1. Sc3CoAl3SiGe (P-6): r2SCAN volume per atom 16.6 Å³ per atom